{"formula": "ordered AlSb0.5As0.5", "sg": "P-4m2", "case": "point defect Mg_Al, ordered phase of the alloy", "xc": "HSE06", "remark": "this charge state isn't settled", "d_NN(Mg–As) at q = -1 [angstrom]": 2.59, "displacement of Mg from the lattice site in charge state -1 [angstrom]": 0.08}